Relaxed structures from a DFT study of a free-standing (112) film of 8 cation layers cut from tetragonal (P42/nmc) Hf0.5Zr0.5O2; indexed on a 3.6 × 3.6 × 5.2 Å cell, Hf and Zr in alternate planes, bare

They can include metastable forms, forms that only their symmetry keeps from distorting, and reference structures, such as a clean host or a free molecule. Many lattices were held, and may come from another functional. Learned potentials proposed many of the starting structures, and made any amorphous part.

A film (8 Hf, 32 O and 8 Zr atoms), relaxed in r2SCAN+rVV10:
48
Lattice="5.0625 0 0 0 7.2434 0 0 0 28.2" pbc="T T F"
O 1.847 2.166 6.992
O 4.249 5.096 7.3
Zr 2.694 0.596 7.815
Hf 2.783 3.844 7.817
O 1.815 5.911 7.778
O 4.087 2.256 7.931
Zr 0.171 5.611 8.958
O 4.212 0.116 9.187
O 1.315 3.714 9.289
O 1.66 0.876 9.522
Hf 5.049 2.106 9.665
O 3.818 4.112 9.721
O 1.205 5.818 10.871
O 3.753 1.866 11.2
Zr 2.365 4.19 11.256
Hf 2.328 0.352 11.465
O 1.17 2.421 11.566
O 3.554 6.002 11.686
O 0.961 0.245 12.952
O 3.506 3.847 13.009
Zr 4.822 2.266 13.095
O 0.993 4.371 13.25
Hf 4.733 5.927 13.319
O 3.52 0.639 13.436
O 0.991 2.161 14.765
Hf 2.202 4.115 14.881
O 3.525 5.672 14.951
Zr 2.292 0.532 15.109
O 3.497 2.555 15.249
O 0.976 6.196 15.193
O 1.025 4.042 16.516
O 3.704 0.378 16.636
Hf 4.863 2.449 16.737
Zr 4.899 5.853 16.947
O 1.224 0.933 17.003
O 3.739 4.226 17.331
Hf 2.521 0.693 18.538
O 1.291 5.931 18.482
O 4.194 1.926 18.68
O 3.851 6.329 18.914
O 1.685 2.683 19.016
Zr 2.707 4.431 19.245
O 1.56 0.543 20.274
Zr 0.166 2.2 20.387
O 4.353 4.131 20.425
Hf 0.256 6.197 20.387
O 1.725 4.948 20.903
O 4.38 0.632 21.208

A film (8 Hf, 32 O and 8 Zr atoms), relaxed in r2SCAN+rVV10:
48
Lattice="5.0625 0 0 0 7.2434 0 0 0 28" pbc="T T F"
O 1.981 2.153 6.997
O 4.382 5.182 7.305
O 1.943 5.897 7.739
Zr 2.838 0.576 7.78
Hf 2.945 3.863 7.789
O 4.24 2.246 7.867
Zr 0.329 5.654 8.969
O 4.277 0.127 9.235
O 1.486 3.72 9.25
O 1.717 0.762 9.47
Hf 0.128 2.129 9.609
O 3.988 4.129 9.652
O 1.203 5.694 10.998
O 3.832 1.982 11.095
Zr 2.559 4.095 11.242
Hf 2.533 0.397 11.387
O 1.296 2.395 11.481
O 3.634 5.975 11.593
O 1.15 0.278 12.867
O 3.785 3.842 12.925
Hf 0.028 5.826 12.979
Zr 0.018 2.255 13.13
O 3.689 0.71 13.262
O 1.278 4.237 13.252
O 3.93 5.738 14.668
O 1.27 2.055 14.796
Hf 2.589 4.149 14.896
Zr 2.619 0.523 14.992
O 1.42 6.092 15.039
O 3.835 2.553 15.166
O 4.017 0.4 16.44
O 1.179 3.962 16.456
Zr 0.069 5.966 16.553
Hf 0.082 2.2 16.767
O 3.617 4.579 16.842
O 1.387 0.61 17.054
O 3.678 2.293 18.312
Zr 2.424 4.28 18.421
O 0.732 5.516 18.502
O 1.103 2.634 18.714
O 3.252 6.316 18.915
Hf 2.283 0.823 19.052
O 3.439 4.171 20.132
O 0.636 0.45 20.22
Hf 4.814 5.818 20.19
Zr 4.733 2.558 20.255
O 3.228 1.352 20.733
O 0.651 4.259 21.003

A film (8 Hf, 32 O and 8 Zr atoms), relaxed in r2SCAN+rVV10:
48
Lattice="5.0625 0 0 0 7.2434 0 0 0 27.1" pbc="T T F"
O 1.087 1.355 7.044
O 3.952 5.713 7
O 1.506 5.822 7.194
Zr 2.668 0.261 7.458
Hf 2.752 4.149 7.461
O 3.599 2.27 7.558
O 0.958 3.734 8.359
Hf 0.224 1.91 8.814
Zr 0.203 5.706 8.763
O 3.998 0.157 9.11
O 1.493 0.214 9.232
O 3.471 4.56 9.221
O 4.005 2.273 10.585
O 1.471 2.367 10.72
O 0.897 5.115 10.657
Hf 2.751 0.584 10.901
Zr 2.72 4.034 11.071
O 3.447 6.013 11.502
O 0.912 0.249 11.955
Zr 0.206 2.193 12.438
Hf 0.204 5.694 12.558
O 3.414 1.164 12.804
O 3.996 3.883 12.762
O 1.466 3.986 12.863
O 3.997 6.051 14.239
O 0.883 1.63 14.298
O 1.465 6.154 14.341
Hf 2.736 4.343 14.544
Zr 2.738 0.6 14.664
O 3.443 2.545 15.148
O 0.916 4.025 15.602
Zr 0.188 6.003 16.032
Hf 0.221 2.21 16.201
O 4.003 0.427 16.383
O 3.429 4.922 16.445
O 1.474 0.52 16.516
O 4.025 2.58 17.87
O 0.942 5.48 17.882
O 1.468 2.637 17.992
Hf 2.756 0.885 18.287
Zr 2.737 4.332 18.341
O 3.491 6.304 18.744
O 1.073 0.525 19.548
Zr 0.139 2.533 19.644
Hf 0.223 5.89 19.642
O 4.04 4.217 19.909
O 3.621 1.439 20.058
O 1.424 4.326 20.1
